Calculated properties

1. Li17CoO18 (space group R3m), far pair: Hartree-Fock (remark: doubtful: it includes the strain energy of another functional's geometry) interaction energy of the pair (negative for attraction) -3.263 eV
2. MnCo3Al2 (space group P-3m1), gallium-on-aluminum substitution (site 3 of 3), 1 in 12: r²SCAN (remark: doubtful) density of states within about 0.4 eV of the Fermi level 0.514 states/eV per atom, spin polarisation near the Fermi level 32.65 %, net spin moment of the cell 27.13 μB, largest spin moment on one atom 3.201 μB
3. ordered WVSTe2.5Se0.5 (space group Cm): SG4 density of states within about 0.4 eV of the Fermi level 0.552 states/eV per atom
4. Cs2KMoBr3Cl3 (space group Fmm2): HSE06 (remark: doubtful: the cell and its end members may not have kept one structure) energy of mixing from Cs2KMoBr6 and Cs2KMoCl6 in the Fm-3m structure 2.762 meV/atom
5. alpha-UO3 (space group P-3m1), (10-10) surface plane, 19.5 Å film: HSE06 surface energy 0.6 J/m²
6. CrSCl (space group Pmmn), freestanding sheet, 1 layer: vdW-DF largest spin moment on one atom 3.093 μB
7. Ta3W2Mo (space group P4/mmm), (110) surface plane, 6.8 Å film: PBEsol density of states within about 0.2 eV of the Fermi level 0.970 states/eV per atom
8. V3W (space group P4/mmm): r2SCAN+SOC density of states within about 0.4 eV of the Fermi level 1.300 states/eV per atom
9. rutile VO2 (space group P42/mnm): PBEsol+DMFT largest lasting moment of a d shell in the paramagnet 0.651 μB, largest instantaneous moment of a d shell 1.574 μB
10. Ba2SrGa (space group P4/mmm): HSE06 theoretical band gap 0.0 eV
11. LaYCu2O4 (space group P-3m1), (11-20) surface, 5.5 Å film: vdW-DF3-opt2 electron affinity 2.3 eV
12. Cu2In2Sb (space group C2/m), lithium-on-copper substitution, 1 in 12: HSE06 density of states within about 0.4 eV of the Fermi level 0.291 states/eV per atom
13. UFeSi (space group Pnma), neutral vacant iron site, 24-atom cell, from the pure elements: rVV10 (remark: doubtful: it includes the strain energy of another functional's geometry) formation energy 1.2 eV
14. Mg2ScPd2 (space group P-3m1), (11-20) surface plane, 9.0 Å film: HISS work function 3.7 eV
15. ordered Zn2Sn0.5Ge0.5O4 (space group I-4m2), cadmium-on-zinc substitution, 1 in 8: PBEsol substitution energy 1.1 eV
16. NiAg2Cu4 (space group R3m), (11-20) surface plane, 5.3 Å film: PBEsol net magnetic moment 0.0 μB per atom